First-principles data

crystal, case, theory, remark, harmonic wavenumber [cm-1]
α-cristobalite SiO2(101) with 4.9 single silanols per nm², "band of the bend of OH bonded to Mo and Si (one mode per cell) at the reacting site after the step O-MoOCl3* + H → O-MoOCl2* + HCl (earlier: MoOCl4 binds at O-H and loses Cl as HCl), 1.6 nm² cell", DFT (PBEsol), such values missed their lab check in r2SCAN+rVV10; the product may have lower forms, 1080